Computed values

gaseous GaMe2(OiPr)⁺, doublet, cation of: isopropoxodimethylgallium by ωB97X-D3(BJ) -> center-to-ligand Ga-C separation 1.927 angstrom, r(Ga-O) 2.010 angstrom, C–Ga–C angle 152 deg, min ∠C-Ga-O 103 deg, largest C–Ga–O bond angle 104 deg
amorphous SiO2 with 4.1 OH per nm², reaction O-H* + Hf(NMe2)4 → O-Hf(NMe2)3* + HNMe2 (Hf(NMe2)4 = tetrakis(dimethylamido)hafnium) at a full inhibitor layer of pivalic acid (bound by tBuCOOH + OH* → C5H9O2* + H2O; 2.8 per nm²), less one molecule per cell,, 1.45 nm² cell, gas at 10 Pa by transition-state theory on ωB97M-V//r2SCAN+rVV10 (remark: not checked against measurements; one patch of a glass that a learned potential made; the slab has a lower form; with estimated vibrations) -> Arrhenius activation energy for product desorption into the gas phase at 250 °C 0.73 eV, log10 of the rate coefficient for desorption of the gaseous product in s⁻¹ at 250 °C 9.8
gaseous Ta(NtBu)(NEtMe)3, name: (tert-butylimido)tris(ethylmethylamido)tantalum (TBTEMT) by binary-encounter-Bethe (BEB) theory on Hartree-Fock orbitals with an ωB97M-V threshold (remark: not checked against measurements; Hartree-Fock's electronic state may differ from DFT's) -> electron collisional ionisation rate coefficient in a Maxwellian plasma with kT_e = 2 eV 1.4e-15 m³/s, electron collisional ionisation rate coefficient in a Maxwellian plasma with kT_e = 3 eV 9.6e-15 m³/s, electron collisional ionisation rate coefficient in a Maxwellian plasma with kT_e = 5 eV 6e-14 m³/s, electron collisional ionisation rate coefficient in a Maxwellian plasma with kT_e = 10 eV 3.2e-13 m³/s
diamond cubic Si, (In_Si + Siᵢ) complex, charge 0, spin 1/2, about Cs symmetry, nucleus: Si with 4 Si at 2.36 to 2.37 Å, 4.35 Å from the atom with the most spin, mean of 2 alike by r2SCAN on HSE06 geometries (remark: probably depends on the cell's size; the isotropic part lacks core polarization) -> Si-29 contact hyperfine constant -58.4 MHz, axial component b of the ²⁹Si hyperfine tensor (A∥ = a + 2b) -0.94 MHz
CF2 adsorbed on TiN(111), with a full layer of NH in the places of the next N, coverage 1.08 per nm², intact by r2SCAN+rVV10 (remark: an idealized termination; at best metastable, as a reacted form is lower in r2SCAN+rVV10) -> distortion energy of the surface on adsorption 1.35 eV, distortion energy of the adsorbate, E_dist,ads 0.32 eV, adsorbate-surface interaction energy relative to the deformed fragments -3.10 eV, change in nonlocal dispersion energy on adsorption -0.23 eV, ZPE change on adsorption 0.11 eV, maximum harmonic frequency of the adsorbate 1190 cm-1
gas-phase dissociative ionization e⁻ + GeF4(thf) → GeF3(thf)⁺ + F + 2 e⁻, thf: tetrahydrofuran by r2SCAN-D4//ωB97X-D3(BJ) (remark: not checked against measurements) -> thermochemical threshold at 0 K 11.95 eV
the aqueous cleavage of the Si-O bond of Si(CH3)2(OH)-OSiH3 (a cluster model of a low-k organosilicate) by OH⁻, 3 further explicit waters, etchant at 1 mol/L, associative path by LC-ωPBE-D3(BJ)/SMD//B3LYP-D4 (remark: this method missed its lab check) -> largest free energy barrier at 25 °C measured from the reactants or any preceding minimum 67.0 kJ mol⁻¹, log₁₀(k_TST/s⁻¹) per bond (25 °C, [etchant] = 1 M) 1.1
the gas-phase dissociation In(SiH3)3⁻ → In(SiH3)2 + SiH3⁻ by ωB97M-V//ωB97X-D3(BJ) (remark: not checked against measurements) -> ΔE of dissociation at 0 K 2.64 eV
uncovered Mo(110) compared with hydroxyl-covered monoclinic ZrO₂(1̄11), bridging OH density 4.5 nm⁻², initial uptake of MoCl5 after the inhibitor acetylacetone (enol) (100 Pa; a full layer wherever it stays), 10 Pa precursor partial pressure by transition-state theory on rev-vdW-DF2//r2SCAN+rVV10 (no better than guessing on published processes) (remark: this method missed its lab check on sticking probabilities; first steps on ideal surfaces, not a film's selectivity; the limits are for a further step that takes 1 s or no time; this approach missed its lab check on selectivity; uptake on Mo(110) is rough; uptake on ZrO2 may be too high) -> lower bound on the base-10 logarithm of the uptake rate on Mo(110) relative to ZrO₂ at 250 °C 3.9, lower bound on the base-10 logarithm of the uptake rate on Mo(110) relative to ZrO₂ at 400 °C 0.0, lower bound on the base-10 logarithm of the uptake rate on Mo(110) relative to ZrO₂ at 550 °C -2.6, upper limit of the common logarithm of the uptake rate on Mo(110) divided by that on ZrO₂, 250 °C 19.9, upper limit of the common logarithm of the uptake rate on Mo(110) divided by that on ZrO₂, 400 °C 12.7, upper limit of the common logarithm of the uptake rate on Mo(110) divided by that on ZrO₂, 550 °C 10.3
LuPdAl (P6̄2m, No. 189), (101̄0) single crystal, transport along [0001], fully diffuse surface scattering (p = 0) by PBEsol + a Boltzmann size-effect model (remark: not checked against measurements; its bulk resistivity comes from a calculation that missed its lab check; the lattice has imaginary phonons at 295 K in one or more functionals) -> electrical resistivity as a 5 nm thin film at 295 K 19.6 μΩ cm, electrical resistivity as a 10 nm thin film at 295 K 18.1 μΩ cm, electrical resistivity as a 20 nm thin film at 295 K 17.3 μΩ cm
InGaZnO₄ (amorphous, low density, 5.24 g/cm³), O atom (bonded to 2 Ga and 1 Zn; 3.21 Å from the defect) at interstitial H (charge -1; as H on metal; nearest metals Ga at 1.6 Å, Zn at 1.8 Å, Ga at 3.0 Å, Zn at 3.2 Å and Ga at 3.3 Å) by r²SCAN (remark: not checked against measurements; a learned potential made the glass; usually not the lowest form at this charge; without the cell's charged background, about 0.2 eV higher per unit of positive charge; with the core hole its sign may differ) -> initial-state O 1s binding energy relative to the average for oxygen in the defect-free film -0.10 eV, initial-state O 1s core-level shift (CLS) from the same atom's binding energy in the pristine structure 0.17 eV
sublimation Cu2(iPr-amd)2(s) → Cu2(iPr-amd)2(g), molecular crystal, SG C2/c, 4 f.u./primitive cell by r2SCAN+rVV10//rev-vdW-DF2 (remark: the same calculation in rev-vdW-DF2 missed its lab check on differences between like compounds) -> electronic sublimation energy (no vibrational corrections) 151.0 kJ mol⁻¹, enthalpy of sublimation at 298 K 147.3 kJ mol⁻¹
Ca-doped monoclinic HfO₂ (P21/c) with Ca on 3.12% of cation sites and charge-compensating vacancies on 1.56% of O sites, Hf₃₁CaO₆₃ SQS supercell, one configuration, matched to the polar phase's (001) plane at 0% biaxial strain, own lowest-energy orientation by r2SCAN+rVV10 -> average effective coordination number of Ca 5.9, average bond length of Ca 2.265 angstrom, average effective coordination number of Hf 6.6, average bond length of Hf 2.122 angstrom, average effective coordination number of O 3.4, average bond length of O 2.125 angstrom
the reaction AlCl* → Al* + Cl* on Mo(111) by optB88-vdW//rev-vdW-DF2 (remark: this method puts whole depositions too far uphill) -> ΔE_rxn (species adsorbed separately) -0.36 eV
amorphous indium-gallium oxide (1:1 In:Ga), H atom (neighbours In at 1.90 Å (which has 4 O), In at 2.05 Å (5 O); nearest O at 2.66 and 2.71 Å) at an O vacancy holding one H (charge -1; as H on metal; the missing O was bonded to 4 In; nearest metals In at 2.1 Å, In at 2.3 Å, In at 2.3 Å, In at 2.6 Å and Ga at 3.1 Å) by HSE06 on r2SCAN geometries (remark: such values missed their lab check, which had only other elements; a learned potential made the glass; it may ionize in a larger cell; metals trap two of the electrons, and in HSE06 such forms are almost never as stable as charge +1) -> ²H NMR quadrupolar coupling parameter C_Q 0.050 MHz, quadrupole asymmetry parameter η 0.34
(213̄0) 180° domain wall decorated with a nitrogen vacancy in wurtzite AlN, an IDB* broken by a kink at every 2.5 cells, which steps forward by shifting these kinks along, carrying one defect of charge +1 on every 123 Å² of wall by HSE06 on r2SCAN+rVV10 geometries (remark: not checked against measurements) -> intrinsic domain-wall motion barrier (no defect) for the same wall area 1.497 eV